Calculated properties

| Compound | System | Method | Remark | Transition-state energy relative to that on the clean surface, both referenced to the gas phase [eV] |
|---|---|---|---|---|
| reaction Ru(dmbd)(CO)3* + O* → Ru(dmbd)(CO)2* + CO2* on Ru(0001) precovered with 5.0 O per nm² | 1.59 nm² cell, dmbd: 2,3-dimethylbutadiene | optB88-vdW//rev-vdW-DF2 | the same calculation in rev-vdW-DF2 missed its lab check on clean surfaces' barriers; only an estimate, as no saddle converged; the clean surface's cell may differ in width; the clean surface's value is doubtful | 1.38 |